RhMgNaH6 [F-43m] by r²SCAN -> softest optical mode frequency at q = 0 (negative if unstable) 133.8 cm-1, relative permittivity εr (electronic contribution, averaged over directions) 4.182, n∞ (orientational average) 2.045, double refraction (ne − no) 0.000